formula; symmetry; system; method; D(E) averaged from about 0.2 eV below to about 0.2 eV above EF [states/eV per atom]
TiMoCo6; P-6m2; at 8 GPa; LAK; 0.696
La4PdPtAl2; Pmm2; -; PBEsol; 1.147
LaOs2Hg2C; P4/mmm; -; OFR2; 0.664
V4AuAlB2; P-6m2; cell parameters taken from V4AuAlC2; AM05; 0.435
ZrW2NbC4; C2/m; +0.8% biaxial strain in the (001) plane; mBEEF; 0.258
Nb3W4Mo; P4/mmm; -; LDA; 0.498
Ti6Y2N; P-3m1; at 3 GPa; HSE06; 0.598
TaFe2P2; P-3m1; -; optPBE-vdW; 1.021